First-principles data

[r²SCAN] La3Fe2B2N3 [I4/mmm]: lattice parameter a = 3.670 Å, c-axis length = 21.43 Å, crystal density = 6.812 g/cm³, mean NN distance = 2.068 Å, minimum atomic pair distance r_min = 1.443 Å